Relaxed structures from a DFT study of these cases:
- a Si dangling bond (backed by three N) with added F near the interface of Si3N4 on the polar faces of GaN
- a Si dangling bond (backed by three N) near the interface of Si3N4 on the polar faces of GaN

They can include metastable forms and reference structures, such as a clean host or a free molecule. Learned potentials proposed many of the starting structures, and made any amorphous part.

A periodic cell (FGa75H20N146Si50, charge +1, net moment 1 μB), relaxed in r2SCAN:
292
Lattice="11.4786 0 0 -0.4415 11.4701 0 -0.2932 -0.2245 23.9293" pbc="T T T"
H 7.237 10.293 0.022
N 10.156 1.232 0.444
N 0.028 6.629 0.544
N 9.181 4.403 0.687
N 1.681 0.435 0.845
N 6.987 1.966 0.794
N 3.836 2.714 0.838
N 0.758 3.565 0.837
N 6.132 4.969 0.773
N 2.164 8.858 0.828
N 10.533 9.635 0.78
N 4.298 11.092 0.78
N 3.049 5.774 0.932
N 8.295 7.353 0.926
N 5.257 8.085 0.907
N 7.413 10.402 1.01
Ga 8.733 2.495 1.255
Ga 10.123 7.842 1.347
Ga 9.226 10.971 1.316
Ga 6.527 0.272 1.448
Ga 0.392 1.677 1.363
Ga 5.687 3.16 1.427
Ga 10.945 4.873 1.423
Ga 4.775 6.271 1.42
Ga 1.756 7.05 1.378
Ga 0.833 10.182 1.384
Ga 3.371 0.897 1.457
Ga 2.568 4.053 1.478
Ga 7.85 5.559 1.469
Ga 3.912 9.343 1.496
Ga 6.995 8.616 1.564
N 0.352 1.74 3.337
N 8.791 2.502 3.27
N 10.963 4.83 3.341
N 10.101 7.844 3.309
N 9.216 10.936 3.295
N 6.529 0.195 3.4
N 3.469 0.947 3.405
N 5.649 3.256 3.377
N 2.566 4.001 3.411
N 7.87 5.547 3.385
N 4.807 6.312 3.383
N 1.689 7.087 3.352
N 3.903 9.364 3.414
N 0.81 10.121 3.357
N 6.998 8.61 3.466
Ga 1.677 0.448 3.99
Ga 10.086 1.233 3.993
Ga 7.01 1.991 3.966
Ga 3.897 2.728 4.037
Ga 0.794 3.506 4.004
Ga 9.206 4.263 3.987
Ga 6.099 5.025 4.027
Ga 3.019 5.804 3.994
Ga -0.061 6.6 4.019
Ga 8.347 7.334 4.021
Ga 2.118 8.865 4.025
Ga 10.525 9.645 3.975
Ga 7.452 10.426 4.008
Ga 5.224 8.085 4.059
Ga 4.341 11.156 4.059
N 7.003 1.985 5.934
N 9.211 4.272 5.936
N 10.525 9.645 5.934
N 1.683 0.454 5.961
N 10.089 1.221 5.956
N 3.897 2.74 5.983
N 0.806 3.507 5.956
N 6.11 5.03 5.965
N 3.017 5.802 5.952
N -0.069 6.58 5.963
N 8.34 7.341 5.959
N 5.222 8.091 5.991
N 2.125 8.872 5.97
N 7.45 10.412 5.959
N 4.339 11.157 6.001
Ga 6.556 0.205 6.601
Ga 3.441 0.961 6.625
Ga 0.375 1.727 6.626
Ga 8.76 2.489 6.588
Ga 5.67 3.24 6.596
Ga 2.572 4.02 6.605
Ga 10.976 4.786 6.593
Ga 7.881 5.55 6.566
Ga 4.78 6.297 6.605
Ga 1.708 7.083 6.597
Ga 10.099 7.876 6.602
Ga 7.001 8.622 6.577
Ga 3.89 9.368 6.613
Ga 0.804 10.148 6.622
Ga 9.212 10.908 6.609
N 8.757 2.493 8.54
N 5.664 3.233 8.548
N 10.989 4.787 8.545
N 7.876 5.562 8.503
N 1.715 7.084 8.54
N 6.993 8.623 8.52
N 6.545 0.191 8.562
N 3.442 0.963 8.58
N 0.386 1.724 8.599
N 2.574 4.015 8.565
N 4.784 6.284 8.552
N 10.107 7.901 8.551
N 3.889 9.353 8.552
N 0.814 10.145 8.593
N 9.213 10.906 8.57
Ga 9.202 4.297 9.128
Ga -0.058 6.598 9.139
Ga 8.332 7.351 9.12
Ga 5.232 8.08 9.14
Ga 10.084 1.224 9.196
Ga 6.992 1.974 9.187
Ga 3.895 2.745 9.216
Ga 0.828 3.51 9.242
Ga 6.126 5.014 9.158
Ga 3.01 5.796 9.201
Ga 2.131 8.856 9.222
Ga 7.442 10.393 9.185
Ga 4.316 11.137 9.175
Ga 1.703 0.439 9.285
Ga 10.543 9.676 9.281
N 8.343 7.373 11.036
N 10.063 1.24 11.138
N 9.196 4.336 11.053
N 6.14 4.981 11.113
N -0.061 6.631 11.06
N 5.244 8.042 11.079
N 4.276 11.088 11.113
N 6.992 1.956 11.158
N 3.896 2.75 11.178
N 0.826 3.524 11.245
N 3.004 5.795 11.156
N 2.143 8.827 11.181
N 7.43 10.389 11.154
N 1.715 0.424 11.271
N 10.553 9.738 11.316
Ga 6.477 0.148 11.709
Ga 8.774 2.56 11.698
Ga 10.956 4.865 11.652
Ga 7.872 5.62 11.714
Ga 4.798 6.248 11.703
Ga 10.089 7.894 11.729
Ga 6.998 8.584 11.7
Ga 3.93 9.278 11.747
Ga 5.671 3.213 11.767
Ga 1.671 7.048 11.814
Ga 3.489 0.953 11.865
Ga 0.348 1.706 11.857
Ga 2.604 4.041 11.906
Ga 9.127 10.995 11.864
Ga 0.923 10.098 12.005
H 3.769 1.115 13.446
H 0.207 1.531 13.397
N 6.111 -0.019 13.542
N 8.94 2.947 13.552
N 10.784 5.197 13.586
N 8.072 5.772 13.635
N 5.003 6.096 13.607
N 9.996 7.814 13.629
N 6.981 8.278 13.593
N 1.409 7.102 13.745
N 4.056 8.672 13.745
N 2.971 4.255 13.82
N 9.034 -0.016 13.931
N 5.586 3.125 13.878
H -0.027 4.53 14.001
N 1.557 9.793 13.96
H 6.564 3.367 14.083
Si 9.142 4.568 14.084
H 4.259 9.611 14.123
Si 8.399 7.416 14.15
Si 5.494 7.611 14.198
Si -0.224 6.829 14.267
Si 4.594 4.639 14.373
H 0.448 2.667 14.453
Si 2.384 8.324 14.485
H 9.333 10.956 14.479
Si 5.618 1.312 14.566
Si 6.97 11.156 14.612
Si 8.841 1.703 14.707
N 0.544 3.407 15.156
N 7.263 1.358 15.277
Si 2.151 3.927 15.296
Si 0.892 10.586 15.252
N 1.524 0.798 15.496
N 10.669 10.64 15.68
N 9.196 4.326 15.753
N 4.658 0.47 15.893
N 10.099 1.833 15.908
N 3.34 2.76 15.864
N 5.694 7.64 15.908
N 8.47 7.855 15.857
N 6.588 10.164 15.924
N -0.387 6.787 16.017
N 4.725 4.826 16.099
Si 10.604 3.459 16.181
N 2.805 8.033 16.174
Si -0.103 0.8 16.28
Si 3.022 1.168 16.263
H 9.035 5.118 16.362
N 1.955 5.268 16.407
Si 7.04 8.581 16.444
Si 9.805 7.583 16.901
Si 4.378 7.928 16.903
N 1.29 10.025 16.895
Si 5.276 10.864 16.915
Si 4.554 3.342 16.993
H 6.43 2.055 17.064
Si 3.454 5.397 17.21
Si 0.494 5.756 17.161
Si -0.362 10.194 17.302
N 4.246 9.581 17.521
N 11.075 4.208 17.617
Si 2.51 9.165 17.604
N 5.7 2.351 17.719
H 6.817 6.038 17.837
N 2.6 1.351 17.916
N 10.305 8.912 17.944
N -0.136 0.316 18.004
N 9.402 6.431 18.093
N 4.071 6.697 18.105
N 6.86 0.115 18.169
N 3.494 3.992 18.192
N 7.09 8.764 18.154
H 2.013 0.622 18.298
N 0.606 6.745 18.595
H 8.746 2.136 18.655
Si 7.93 5.989 18.797
Si 2.667 2.721 18.939
Si 7.378 10.356 18.881
N 9.648 2.202 19.121
Si 10.066 3.882 19.059
Si 5.924 1.262 19.155
N 8.361 4.424 19.344
N 2.11 8.846 19.336
Si 10.366 0.682 19.421
Si 10.568 6.511 19.38
N 8.984 10.67 19.503
Si 10.113 9.293 19.649
Si 6.506 8.125 19.721
Si 4.286 6.282 19.833
N 4.982 -0.067 19.95
Si 1.609 7.265 19.946
N 1.295 3.023 19.963
N 3.807 2.299 20.125
N 5.429 4.89 20.146
N 10.935 4.975 20.083
N 7.5 6.858 20.248
N 2.571 5.856 20.272
N 9.901 7.768 20.325
N 4.895 7.932 20.259
N 6.646 9.754 20.319
N 6.402 2.468 20.368
Si 7.113 4.035 20.431
N 2.144 0.318 20.5
Si 1.132 4.651 20.616
N -0.024 9.885 20.601
Si 1.72 10.062 20.582
Si 4.897 3.364 20.748
Si 3.778 0.735 20.795
Si 4.785 9.732 20.804
N 10.99 0.933 21.138
Si 1.13 1.592 21.054
H -0.385 10.695 21.121
Si 8.692 7.373 21.476
H 0.171 8.232 21.526
N 0.708 7.364 21.566
N 3.139 9.878 21.674
Si 7.263 10.095 21.919
N 8.363 0.287 22.146
N 7.359 4.298 22.18
N 0.784 4.829 22.33
N 8.212 8.75 22.324
N 4.521 3.635 22.415
N 9.546 6.021 22.364
N 5.532 10.146 22.405
H 7.562 0.825 22.5
N 4.08 0.936 22.471
Si 9.803 1.256 22.501
N 1.676 2.298 22.538
N 10.122 3.034 22.521
F 5.478 6.189 22.604
Si -0.164 6.236 22.65
Si 8.972 4.394 22.842
Si 3.427 2.397 23.046
Si 0.379 3.348 23.044
Si 5.809 4.657 22.97
Si 4.053 10.823 22.959
H 1.929 8.631 23.735
H 10.164 9.394 23.688
H 7.94 7.278 23.845
H 5.01 7.895 23.817

A periodic cell (FGa75H20N146Si50, charge +2), relaxed in r2SCAN:
292
Lattice="11.4786 0 0 -0.4415 11.4701 0 -0.2932 -0.2245 23.9293" pbc="T T T"
H 7.241 10.29 0.022
N 10.158 1.231 0.443
N 0.028 6.63 0.542
N 9.18 4.402 0.686
N 6.987 1.965 0.793
N 3.837 2.715 0.838
N 0.757 3.567 0.838
N 6.131 4.969 0.771
N 2.165 8.859 0.826
N 10.534 9.636 0.777
N 4.297 11.093 0.781
N 1.681 0.443 0.889
N 3.049 5.774 0.912
N 8.296 7.353 0.926
N 5.258 8.084 0.905
N 7.414 10.401 1.009
Ga 8.732 2.497 1.261
Ga 9.226 10.97 1.321
Ga 0.377 1.694 1.375
Ga 5.69 3.163 1.431
Ga 10.943 4.876 1.427
Ga 4.768 6.271 1.42
Ga 1.763 7.044 1.378
Ga 10.122 7.842 1.351
Ga 0.831 10.167 1.387
Ga 6.531 0.27 1.452
Ga 3.391 0.905 1.468
Ga 2.571 4.062 1.478
Ga 7.849 5.561 1.471
Ga 3.915 9.34 1.5
Ga 6.994 8.614 1.567
N 0.353 1.741 3.34
N 8.792 2.503 3.269
N 10.964 4.832 3.341
N 10.103 7.847 3.308
N 9.217 10.938 3.296
N 6.53 0.197 3.4
N 3.469 0.948 3.408
N 5.651 3.257 3.377
N 2.567 4.004 3.411
N 7.871 5.548 3.384
N 4.808 6.313 3.382
N 1.69 7.089 3.35
N 3.905 9.366 3.414
N 0.813 10.127 3.353
N 6.999 8.611 3.467
Ga 1.678 0.451 3.999
Ga 10.084 1.234 3.997
Ga 7.011 1.992 3.972
Ga 3.899 2.734 4.039
Ga 0.796 3.511 4.007
Ga 9.206 4.266 3.989
Ga 6.1 5.029 4.028
Ga 3.021 5.808 3.996
Ga -0.059 6.602 4.021
Ga 8.349 7.335 4.022
Ga 2.121 8.865 4.026
Ga 10.525 9.647 3.977
Ga 7.453 10.426 4.011
Ga 5.226 8.085 4.061
Ga 4.345 11.156 4.062
N 7.006 1.987 5.936
N 9.213 4.274 5.936
N 10.528 9.647 5.934
N 1.685 0.457 5.964
N 10.092 1.224 5.956
N 3.898 2.743 5.983
N 0.808 3.509 5.957
N 6.111 5.033 5.965
N 3.019 5.805 5.952
N -0.067 6.582 5.963
N 8.342 7.343 5.959
N 5.223 8.094 5.991
N 2.126 8.875 5.97
N 7.452 10.414 5.959
N 4.34 11.16 6.002
Ga 6.559 0.207 6.602
Ga 3.443 0.964 6.627
Ga 0.377 1.73 6.629
Ga 8.762 2.492 6.59
Ga 5.673 3.243 6.597
Ga 2.574 4.024 6.607
Ga 10.977 4.789 6.594
Ga 7.883 5.553 6.566
Ga 4.782 6.3 6.605
Ga 1.709 7.086 6.598
Ga 10.101 7.878 6.602
Ga 7.003 8.624 6.577
Ga 3.892 9.37 6.613
Ga 0.806 10.151 6.625
Ga 9.215 10.911 6.61
N 8.759 2.496 8.542
N 5.665 3.236 8.549
N 10.992 4.79 8.546
N 7.879 5.565 8.503
N 1.717 7.087 8.539
N 6.996 8.626 8.52
N 6.547 0.193 8.563
N 3.444 0.968 8.582
N 0.39 1.728 8.601
N 2.576 4.018 8.565
N 4.787 6.288 8.552
N 10.109 7.904 8.551
N 3.891 9.356 8.553
N 0.817 10.15 8.596
N 9.216 10.91 8.57
Ga 9.204 4.3 9.128
Ga -0.056 6.601 9.138
Ga 8.334 7.354 9.119
Ga 5.235 8.083 9.139
Ga 10.086 1.227 9.196
Ga 6.994 1.977 9.187
Ga 3.897 2.75 9.216
Ga 0.831 3.513 9.242
Ga 6.129 5.018 9.155
Ga 3.013 5.8 9.199
Ga 2.133 8.859 9.22
Ga 7.445 10.395 9.182
Ga 4.318 11.141 9.172
Ga 1.706 0.444 9.287
Ga 10.545 9.679 9.28
N 8.345 7.377 11.037
N 10.067 1.243 11.139
N 9.198 4.339 11.054
N 6.144 4.985 11.111
N -0.059 6.634 11.06
N 5.247 8.045 11.079
N 4.278 11.092 11.112
N 6.995 1.957 11.159
N 3.898 2.756 11.181
N 0.829 3.528 11.246
N 3.008 5.799 11.155
N 2.146 8.83 11.181
N 7.434 10.391 11.152
N 1.723 0.431 11.28
N 10.555 9.741 11.317
Ga 10.958 4.867 11.649
Ga 6.482 0.148 11.702
Ga 8.775 2.562 11.696
Ga 7.875 5.623 11.707
Ga 4.803 6.251 11.698
Ga 10.092 7.898 11.725
Ga 7.001 8.588 11.698
Ga 3.932 9.281 11.741
Ga 5.676 3.218 11.764
Ga 1.674 7.05 11.808
Ga 3.499 0.96 11.858
Ga 0.35 1.712 11.859
Ga 2.605 4.048 11.907
Ga 9.13 10.999 11.86
Ga 0.925 10.103 11.998
H 0.206 1.535 13.4
N 6.107 -0.033 13.535
H 3.831 1.136 13.454
N 8.936 2.949 13.553
N 10.785 5.198 13.586
N 8.075 5.778 13.633
N 5.013 6.095 13.606
N 9.996 7.811 13.628
N 6.981 8.283 13.595
N 1.409 7.105 13.744
N 4.056 8.67 13.745
N 2.968 4.269 13.82
N 9.028 -0.014 13.93
N 5.584 3.128 13.873
H -0.026 4.529 13.998
N 1.556 9.793 13.961
H 6.562 3.363 14.087
Si 9.143 4.568 14.082
H 4.262 9.611 14.119
Si 8.397 7.421 14.15
Si 5.495 7.614 14.196
Si -0.223 6.826 14.266
Si 4.593 4.636 14.368
Si 5.59 1.305 14.539
H 0.444 2.667 14.453
Si 2.387 8.326 14.477
H 9.327 10.958 14.475
Si 6.964 11.157 14.608
Si 8.829 1.703 14.704
N 0.543 3.404 15.159
N 7.245 1.356 15.264
Si 2.152 3.924 15.289
Si 0.885 10.582 15.251
N 1.517 0.793 15.497
N 10.663 10.636 15.681
N 9.195 4.33 15.753
N 4.649 0.462 15.891
N 10.088 1.833 15.91
N 3.335 2.754 15.864
N 5.695 7.637 15.909
N 8.47 7.855 15.858
N 6.583 10.163 15.922
N -0.385 6.787 16.019
N 4.724 4.821 16.098
Si 10.599 3.456 16.179
N 2.807 8.031 16.173
Si -0.113 0.798 16.276
Si 3.014 1.163 16.262
H 9.033 5.123 16.359
N 1.956 5.264 16.413
Si 7.039 8.58 16.442
Si 9.805 7.582 16.9
Si 4.38 7.919 16.905
N 1.284 10.019 16.895
Si 5.275 10.866 16.906
Si 4.548 3.335 16.985
H 6.421 2.043 17.058
Si 3.457 5.392 17.211
Si 0.491 5.752 17.16
Si -0.367 10.193 17.301
N 4.238 9.579 17.514
N 11.072 4.206 17.619
Si 2.503 9.16 17.605
N 5.686 2.331 17.713
H 6.816 6.035 17.837
N 2.59 1.344 17.916
N 10.303 8.909 17.947
N -0.14 0.314 18.005
N 9.403 6.434 18.098
N 4.07 6.693 18.107
N 6.853 0.109 18.168
N 3.495 3.987 18.194
N 7.087 8.762 18.153
H 1.988 0.623 18.29
N 0.606 6.741 18.598
H 8.744 2.134 18.655
Si 7.931 5.985 18.795
Si 2.665 2.715 18.938
Si 7.375 10.354 18.88
N 9.644 2.2 19.125
Si 10.064 3.877 19.058
Si 5.915 1.254 19.153
N 8.363 4.423 19.345
N 2.109 8.841 19.336
Si 10.364 0.68 19.422
Si 10.569 6.509 19.383
N 8.98 10.669 19.503
Si 10.107 9.296 19.645
Si 6.506 8.127 19.718
Si 4.287 6.279 19.833
Si 1.611 7.26 19.944
N 4.979 -0.077 19.951
N 1.299 3.018 19.971
N 3.812 2.29 20.117
N 5.432 4.888 20.14
N 10.941 4.972 20.081
N 7.506 6.861 20.248
N 2.572 5.852 20.274
N 9.894 7.768 20.328
N 4.896 7.929 20.258
N 6.646 9.752 20.32
N 6.4 2.466 20.355
Si 7.116 4.03 20.432
N 2.141 0.312 20.5
Si 1.138 4.647 20.62
N -0.028 9.878 20.603
Si 1.718 10.057 20.582
Si 4.895 3.362 20.744
Si 3.775 0.729 20.794
Si 4.784 9.725 20.808
N 10.988 0.925 21.139
Si 1.126 1.585 21.057
H -0.391 10.686 21.127
Si 8.688 7.368 21.487
H 0.169 8.232 21.527
N 0.693 7.357 21.555
N 3.136 9.872 21.676
Si 7.261 10.095 21.922
N 8.359 0.286 22.149
N 7.357 4.291 22.177
N 0.781 4.823 22.329
N 8.209 8.748 22.327
N 4.521 3.63 22.409
N 9.546 6.015 22.361
N 5.53 10.143 22.405
H 7.561 0.819 22.517
N 4.077 0.932 22.47
Si 9.8 1.253 22.505
N 1.671 2.284 22.546
N 10.121 3.03 22.517
F 5.479 6.185 22.595
Si -0.166 6.23 22.657
Si 8.969 4.388 22.844
Si 3.429 2.395 23.049
Si 0.374 3.343 23.047
Si 5.807 4.655 22.972
Si 4.053 10.821 22.963
H 1.934 8.629 23.734
H 10.162 9.393 23.685
H 7.937 7.278 23.846
H 5.01 7.894 23.815

A periodic cell (FGa75H20N146Si50, charge +2), relaxed in r2SCAN:
292
Lattice="11.4786 0 0 -0.4415 11.4701 0 -0.2932 -0.2245 23.9293" pbc="T T T"
H 7.567 10.152 0.01
N 10.271 1.213 0.447
N 6.246 4.935 0.585
N 0.102 6.648 0.557
N 1.994 0.605 0.733
N 7.075 1.927 0.731
N 9.272 4.402 0.694
N 3.798 2.62 0.833
N 0.81 3.59 0.837
N 3.128 5.774 0.827
N 2.28 8.872 0.79
N 10.685 9.691 0.754
N 4.397 11.052 0.825
N 5.371 8.056 0.87
N 8.424 7.365 0.956
N 7.554 10.367 0.997
Ga 5.716 3.134 1.242
Ga 8.792 2.51 1.265
Ga 4.845 6.228 1.328
Ga 1.001 10.234 1.299
Ga 6.655 0.224 1.401
Ga 0.476 1.734 1.382
Ga 2.661 4.091 1.446
Ga 1.868 7.037 1.353
Ga 10.244 7.881 1.367
Ga 9.34 10.97 1.355
Ga 11.023 4.911 1.452
Ga 7.925 5.563 1.452
Ga 4.032 9.286 1.514
Ga 7.09 8.594 1.575
Ga 3.652 0.846 1.746
N 0.444 1.732 3.317
N 8.86 2.506 3.253
N 5.704 3.255 3.257
N 4.888 6.305 3.319
N 1.759 7.11 3.329
N 10.19 7.872 3.314
N 0.913 10.186 3.268
N 9.304 10.948 3.307
N 6.611 0.185 3.364
N 2.631 4.014 3.393
N 11.031 4.842 3.354
N 7.936 5.551 3.36
N 3.989 9.354 3.419
N 7.071 8.614 3.468
N 3.562 0.935 3.576
Ga 7.056 1.999 3.925
Ga 10.155 1.247 3.998
Ga 3.981 2.785 4.049
Ga 0.874 3.525 4.006
Ga 9.267 4.273 3.985
Ga 6.158 5.015 3.983
Ga 3.094 5.822 3.964
Ga 0.021 6.616 4.025
Ga 8.425 7.34 4.016
Ga 2.189 8.881 4.004
Ga 10.626 9.668 3.965
Ga 7.532 10.426 4.013
Ga 1.736 0.457 4.06
Ga 5.303 8.054 4.054
Ga 4.467 11.114 4.122
N 10.143 1.237 5.947
N 7.045 1.993 5.899
N 0.854 3.514 5.949
N 9.257 4.281 5.924
N 6.157 5.031 5.926
N 3.067 5.818 5.926
N 8.393 7.35 5.948
N 2.17 8.893 5.948
N 10.593 9.661 5.918
N 1.727 0.465 5.991
N 3.952 2.762 5.983
N -0.018 6.592 5.959
N 5.272 8.09 5.981
N 7.507 10.421 5.955
N 4.406 11.153 6.035
Ga 6.621 0.219 6.615
Ga 3.5 0.978 6.629
Ga 0.417 1.747 6.648
Ga 8.798 2.5 6.579
Ga 5.724 3.252 6.596
Ga 2.619 4.041 6.604
Ga 11.02 4.798 6.591
Ga 7.922 5.56 6.555
Ga 4.828 6.296 6.595
Ga 1.758 7.098 6.59
Ga 10.149 7.89 6.598
Ga 7.048 8.628 6.575
Ga 3.938 9.361 6.621
Ga 0.855 10.155 6.648
Ga 9.269 10.918 6.608
N 8.779 2.503 8.527
N 5.693 3.245 8.539
N 11.012 4.801 8.537
N 7.899 5.575 8.488
N 4.808 6.294 8.537
N 1.738 7.102 8.529
N 10.13 7.919 8.543
N 7.016 8.635 8.513
N 6.577 0.204 8.565
N 3.47 0.98 8.577
N 0.41 1.739 8.608
N 2.597 4.031 8.556
N 3.909 9.359 8.553
N 0.841 10.16 8.605
N 9.242 10.918 8.563
Ga 9.222 4.309 9.121
Ga -0.037 6.614 9.137
Ga 8.353 7.364 9.116
Ga 5.253 8.087 9.14
Ga 10.103 1.236 9.2
Ga 7.015 1.988 9.195
Ga 3.919 2.765 9.216
Ga 0.85 3.529 9.247
Ga 6.148 5.027 9.153
Ga 3.03 5.813 9.199
Ga 2.152 8.866 9.237
Ga 7.469 10.401 9.187
Ga 4.341 11.147 9.168
Ga 1.731 0.456 9.293
Ga 10.565 9.689 9.292
N 9.192 4.346 11.044
N 8.339 7.39 11.031
N 10.063 1.252 11.139
N 6.137 4.997 11.099
N 2.996 5.814 11.144
N -0.069 6.649 11.056
N 5.236 8.056 11.075
N 4.275 11.102 11.103
N 6.991 1.967 11.16
N 3.897 2.774 11.174
N 0.821 3.541 11.241
N 2.136 8.845 11.192
N 7.431 10.397 11.152
N 1.726 0.445 11.283
N 10.552 9.755 11.322
Ga 10.949 4.881 11.646
Ga 6.478 0.156 11.706
Ga 8.77 2.573 11.697
Ga 7.865 5.634 11.699
Ga 4.79 6.258 11.697
Ga 10.079 7.911 11.736
Ga 6.987 8.594 11.704
Ga 3.505 0.98 11.842
Ga 5.672 3.234 11.778
Ga 1.662 7.059 11.822
Ga 3.924 9.292 11.75
Ga 0.348 1.726 11.856
Ga 2.593 4.066 11.92
Ga 9.12 11.009 11.869
Ga 0.916 10.119 12.018
H 0.198 1.528 13.394
N 6.062 -0.048 13.527
H 3.861 1.166 13.458
N 8.904 2.957 13.554
N 10.749 5.212 13.577
N 8.037 5.783 13.617
N 4.973 6.101 13.596
N 9.947 7.836 13.637
N 6.931 8.285 13.596
N 1.35 7.139 13.745
N 4.002 8.686 13.748
N 2.912 4.275 13.804
N 8.974 0.001 13.936
N 5.541 3.142 13.858
H -0.055 4.552 13.992
N 1.502 9.838 13.987
H 6.507 3.376 14.112
Si 9.103 4.584 14.07
Si 8.348 7.42 14.143
H 4.217 9.624 14.123
Si 5.437 7.612 14.187
Si 4.522 4.648 14.346
Si -0.273 6.845 14.262
H 0.398 2.671 14.42
Si 5.495 1.295 14.511
Si 2.321 8.355 14.481
H 9.271 10.979 14.489
Si 6.906 11.158 14.612
Si 8.753 1.715 14.703
N 0.5 3.4 15.135
N 7.171 1.358 15.262
Si 2.126 3.9 15.261
Si 0.81 10.606 15.279
N 1.441 0.814 15.554
N 9.157 4.352 15.742
N 10.58 10.666 15.699
N 4.574 0.425 15.879
N 10.004 1.853 15.93
N 3.301 2.726 15.857
N 5.605 7.631 15.906
N 8.396 7.83 15.86
N 6.524 10.142 15.915
N -0.458 6.771 16.021
Si 10.557 3.467 16.133
N 4.672 4.815 16.089
N 2.713 8.059 16.177
Si -0.19 0.825 16.291
Si 2.959 1.165 16.296
H 8.991 5.137 16.357
N 1.916 5.238 16.42
Si 6.96 8.552 16.437
Si 9.717 7.552 16.911
Si 4.289 7.934 16.895
N 1.18 10.046 16.938
Si 5.188 10.826 16.869
H 6.353 2.005 17.043
Si 4.494 3.316 16.956
Si 0.462 5.768 17.141
Si 3.42 5.373 17.21
Si -0.481 10.213 17.317
N 4.163 9.577 17.538
N 11.051 4.155 17.599
Si 2.422 9.176 17.597
N 5.623 2.303 17.704
N 10.195 8.913 17.944
N 11.184 0.361 18.03
N 2.587 1.342 17.97
H 6.678 5.896 17.96
N 9.282 6.396 18.106
N 3.986 6.703 18.105
N 6.768 0.051 18.152
N 3.507 3.988 18.219
N 6.987 8.709 18.157
H 2.053 0.596 18.387
H 8.759 2.139 18.517
N 0.491 6.777 18.568
Si 7.825 5.913 18.881
Si 7.278 10.291 18.868
Si 2.688 2.725 18.976
Si 10.083 3.917 19.01
Si 5.816 1.164 19.092
N 9.376 2.197 19.34
N 8.397 4.365 19.316
N 2.038 8.851 19.339
Si 10.473 6.496 19.358
Si 10.221 0.624 19.461
N 8.874 10.619 19.529
Si 6.421 8.084 19.739
Si 10.042 9.268 19.652
Si 4.044 6.401 19.839
Si 1.45 7.311 19.938
N 4.901 -0.072 20.016
N 1.299 3.026 19.995
N 10.912 4.97 20.072
N 3.861 2.334 20.178
N 2.398 5.905 20.249
N 6.438 2.371 20.27
N 5.128 5.09 20.322
N 7.452 6.854 20.282
N 9.856 7.747 20.331
N 4.79 7.957 20.286
N 6.565 9.729 20.326
N 2.103 0.327 20.519
Si 7.827 3.281 20.472
Si 5.058 3.409 20.545
Si 1.101 4.669 20.618
N -0.08 9.888 20.582
Si 1.677 10.058 20.593
Si 4.714 9.719 20.82
Si 3.726 0.786 20.866
Si 1.013 1.568 20.977
N 10.889 0.903 21.093
H -0.456 10.675 21.116
Si 8.653 7.378 21.493
N 0.651 7.407 21.595
H 0.084 8.254 21.588
N 3.075 9.818 21.715
N 4.836 4.488 21.856
Si 7.222 10.102 21.905
N 7.63 4.001 22.079
N 8.333 0.311 22.195
N 0.766 4.817 22.328
N 8.221 8.798 22.312
N 9.562 6.034 22.399
N 5.497 10.137 22.411
Si 9.815 1.22 22.535
N 1.403 2.129 22.547
N 10.159 3.003 22.513
N 3.902 0.853 22.573
H 7.588 0.787 22.727
Si -0.147 6.252 22.676
F 6.507 6.399 22.688
Si 6.221 4.822 22.782
Si 9.112 4.377 22.862
Si 4.026 10.749 22.989
Si 0.339 3.354 23.053
Si 2.64 1.489 23.518
H 2.077 8.613 23.699
H 10.256 9.436 23.668
H 5.134 7.932 23.784
H 8.059 7.274 23.878
